Computed values

With DFT (LDA), we obtain for tetragonal In4Sb3Se [#121] a density of electronic states g(E) within roughly 0.4 eV on either side of the Fermi level of 0.291 states/eV per atom.
Calculations on orthorhombic CaIrFeGe2 [#22] with hybrid DFT (HSE06) yield a density of electronic states g(E) within roughly 0.4 eV on either side of the Fermi level of 0.307 states/eV per atom, a spin polarization around the Fermi energy of 20.97 % and a highest spin magnetic moment among all atomic sites of 3.247 μB.
Calculations on Ti3Hf [P63/mmc] with optB88-vdW yield a density of electronic states g(E) within roughly 0.4 eV on either side of the Fermi level of 1.290 states/eV per atom.
With r2SCAN+SOC, we obtain for monoclinic SbTe2Se3 [#6] a density of electronic states g(E) within roughly 0.4 eV on either side of the Fermi level of 0.415 states/eV per atom.